DFT results

$\mathrm{Fe_{Al}}$ in luzonite Ga$_{0.75}$Al$_{0.25}$As (an ordered alloy) was studied in r²SCAN, where its Fe–As nearest-neighbour bond length for charge 0 equals 2.42 angstrom, its distance of the Fe atom from the lattice site, charge 0 equals 0.00 angstrom, its Fe–As nearest-neighbour bond length for charge -1 equals 2.42 angstrom and its distance of the Fe atom from the lattice site, charge -1 equals 0.00 angstrom.

Fe on Al's site in Al2SbAs [P-4m2] (an ordered alloy) was studied in HSE (remark: this charge state isn't settled), where its Fe–As nearest-neighbour bond length for charge +1 equals 2.45 angstrom, its distance of the Fe atom from the lattice site, charge +1 equals 0.15 angstrom, its Fe–As nearest-neighbour bond length for charge 0 equals 2.47 angstrom, its distance of the Fe atom from the lattice site, charge 0 equals 0.11 angstrom, its Fe–As nearest-neighbour bond length for charge -1 equals 2.49 angstrom and its distance of the Fe atom from the lattice site, charge -1 equals 0.11 angstrom.

$\mathrm{Fe_{Al}}$ in ordered AlSb$_{0.75}$As$_{0.25}$ [P$\bar{4}$3m] (an ordered alloy) was studied in r2SCAN+rVV10, where its Fe–As nearest-neighbour bond length for charge 0 equals 2.45 angstrom, its distance of the Fe atom from the lattice site, charge 0 equals 0.07 angstrom, its Fe–As nearest-neighbour bond length for charge -1 equals 2.44 angstrom and its distance of the Fe atom from the lattice site, charge -1 equals 0.10 angstrom.